Simulation summary

Ba2Cu2SeSF2 [P4mm] by r²SCAN => isochoric specific heat at 298 K 0.344 J/(g K)
ErAl3(BO3)4 [R32] by r²SCAN => largest longitudinal e 0.92 C/m², largest longitudinal d 5.3 pC/N, largest shear d 11.9 pC/N, size of hydrostatic d 0.0 pC/N, largest longitudinal g 53.9 mV m/N, largest thickness coupling k2 2.3 %
titanium digermanide [P6222] by r²SCAN (remark: without LO-TO splitting) => highest zone-center phonon frequency 277 cm-1
Sm4Si2O7S3 [I41/amd], temperature: 300 K by r²SCAN => lattice thermal conductivity (a) 1.4 W/(m K), lattice thermal conductivity (b) 1.4 W/(m K), lattice thermal conductivity (c) 1.2 W/(m K)